First-principles data

TlHP₂O₇ in #14
functional: r2SCAN+rVV10
heat of formation: -1.9 eV/atom

ZrNbGa in #139
functional: r²SCAN
heat of formation: -0.5 eV/atom

Zr₂Ir₃Si₄ in #64
functional: r²SCAN
heat of formation: -1.0 eV/atom

LaPdBi₂ in #129
functional: r2SCAN+rVV10
heat of formation: -0.8 eV/atom

ZrGe7F32 in I-43m
functional: optB86b-vdW
heat of formation: -2.6 eV/atom

AgHgS in #14
functional: r²SCAN
heat of formation: -0.1 eV/atom

Sr₁₂Ga₁₄O₃₃ in #82
functional: r²SCAN
heat of formation: -2.5 eV/atom

Ti₂Ta₄Al₇ in #166
functional: r²SCAN
heat of formation: -0.4 eV/atom